First-principles data

Calculations on trigonal RbLiMg$_{2}$Te$_{3}$ (P3m1, no. 156) with r2SCAN+rVV10 yield a V/N of 32.9 Å³ per atom.
With r2SCAN+rVV10, we obtain for tetragonal SrMgBiSb (P4/nmm, no. 129) a V/N of 30.8 Å³ per atom.
Calculations on orthorhombic BaAcTl$_{2}$ (Amm2, no. 38) with r2SCAN yield a V/N of 38.9 Å³ per atom.
With r2SCAN, we obtain for Be2PdS3 (P42/mmc) a V/N of 15.9 Å³ per atom.
With r2SCAN+rVV10, we obtain for rhombohedral ScInO$_{2}$ (R3m, no. 160) a V/N of 14.8 Å³ per atom.
Calculations on orthorhombic AcAgSb$_{2}$ (Imm2, no. 44) with r2SCAN yield a V/N of 28.9 Å³ per atom.
With r2SCAN+rVV10, we obtain for orthorhombic Hf$_{3}$Ni$_{2}$Ge$_{3}$ (Cmcm, no. 63) a V/N of 15.7 Å³ per atom.
With r2SCAN+rVV10, we obtain for Li2PtH4 (I4/mmm) a V/N of 9.2 Å³ per atom.